GGA-PBEsol gives O6Sr3Ti2 (I4/mmm) a formation energy of -2.99 eV/atom.
MACE-MPA-0 (machine-learned potential) predicts that a neutral native antimony interstitial (Sb_{i}) in LaO6PtSb (P312) (54-atom simulation cell, with respect to the elemental phases) has a formation energy of 1.76 eV.
HSE06+D3(BJ) predicts that At2CIn2 (P-3m1) has a theoretical band gap of 0.00 eV.
HSE12 gives a 2D sheet of PtS4Se2Sn2 (remark: doubtful) an electron affinity of 4.42 eV.